First-principles data

Crystal  Space group  Theory  E_f [eV/atom]
SnBeAc2O6  R-3  DFT-r2SCAN  -2.9
TaNa5O5  C2/c  DFT-r2SCAN  -2.2